1. Si dangling bond (backed by two O and one Si) with added NH2 near the interface of SiO2 on Si(001) (model 2), 0.9 Å into the amorphous SiO2 from interface 1: HSE06 (remark: one site in one model; the defect moves or rebonds away from this site; the site was built around H, so may be tight; a lower structure may be missing; its depth differs with its charge; not checked against measurements) E_pass with N₂ and H₂ molecules, EF at midgap of Si, negative means exothermic -1.65 eV, passivation reaction energy ΔEr (products minus reactants, NH₃ source, 1/2 H₂ by-product, EF at mid-gap of Si) -0.54 eV
2. Ge dangling bond (backed by two O and one Ge) with added NH2 near the interface of GeO2 on Ge(001) (model 2), 1.2 Å into the amorphous GeO2 from interface 1: HSE06 (remark: one site in one model; the site was built around H, so may be tight; a lower structure may be missing; its depth differs with its charge; not checked against measurements) E_pass with N₂ and H₂ molecules, EF at midgap of Ge, negative means exothermic -1.77 eV, passivation reaction energy ΔEr (products minus reactants, NH₃ source, 1/2 H₂ by-product, EF at mid-gap of Ge) -0.65 eV